DFT results

[r²SCAN+D3(BJ)] SrCaI4 (P2/m): a-axis lattice constant = 7.004 Å, unit cell dimension b = 4.605 Å, lattice constant c = 8.018 Å, mass per unit volume = 4.080 g/cm3, nearest-neighbor distance averaged over all atoms = 3.168 Å, average distance from I to its 3 nearest neighbors = 3.210 Å
[r2SCAN meta-GGA] tetragonal ordered MgS0.5Te0.5 (No. 122), at 3 GPa: a-axis lattice constant = 5.954 Å, lattice constant c = 11.77 Å, mass per unit volume = 3.314 g/cm3, nearest-neighbor distance averaged over all atoms = 2.501 Å, shortest Te–neighbor distance in the first coordination shell = 2.730 Å, longest Te–neighbour distance in the first coordination sphere = 2.730 Å
[r2SCAN meta-GGA] orthorhombic strontium dioxide (SrO2) (No. 63), +0.75% uniaxial strain along [001]: a-axis lattice constant = 5.138 Å, unit cell dimension b = 8.263 Å, lattice constant c = 4.930 Å, mass per unit volume = 3.796 g/cm3, nearest-neighbor distance averaged over all atoms = 1.829 Å, shortest O–neighbor distance in the first coordination shell = 1.496 Å [measured: unstrained SrO2 (I4/mmm): density = 4.78 g/cm³]
[DFT (PBEsol)] trigonal intermetallic Ba3Bi2 (No. 164): a-axis lattice constant = 5.931 Å, lattice constant c = 7.323 Å, mass per unit volume = 6.178 g/cm3, nearest-neighbor distance averaged over all atoms = 3.544 Å, average distance from Ba to its 11 nearest neighbors = 3.935 Å
[r2SCAN meta-GGA] tetragonal intermetallic Sc3Ru2Ga (No. 123): a-axis lattice constant = 3.259 Å, lattice constant c = 9.683 Å, mass per unit volume = 6.568 g/cm3, nearest-neighbor distance averaged over all atoms = 2.770 Å, average distance from Sc to its 14 nearest neighbors = 3.001 Å
[r2SCAN meta-GGA] cubic scandium palladium arsenide ScPdAs (No. 216): a-axis lattice constant = 6.096 Å, mass per unit volume = 6.637 g/cm3, nearest-neighbor distance averaged over all atoms = 2.639 Å
[HSE06 hybrid DFT] BeHg3TeS3 (R3m), -2.4% uniaxial strain along [1-100]: a-axis lattice constant = 8.020 Å, lattice constant c = 10.37 Å, mass per unit volume = 7.078 g/cm3, nearest-neighbor distance averaged over all atoms = 2.305 Å, shortest Hg–neighbor distance in the first coordination shell = 2.479 Å, longest Hg–neighbour distance in the first coordination sphere = 2.740 Å
[r2SCAN meta-GGA] tetragonal ordered Sc2Hf0.5Ti0.5In3 (No. 139): a-axis lattice constant = 4.431 Å, lattice constant c = 26.37 Å, mass per unit volume = 7.024 g/cm3, nearest-neighbor distance averaged over all atoms = 3.105 Å